Simulation summary

*Ru(OH) → *Ru + *OH on Ru(0001) was studied in r2SCAN+rVV10//rev-vdW-DF2 (remark: the same calculation in rev-vdW-DF2 missed its lab check), where its E<sub>a</sub> from the adsorbed reactant equals 0.84 eV.